Computed values

C on O's site next to Ta on Hf's site in monoclinic HfO2 (P21/c) (charge -1, at a 4-fold site of O, C1 symmetry) was studied in PBEsol at r²SCAN's lattice, where its bond length C-Ta (at the defect) equals 1.970 Å.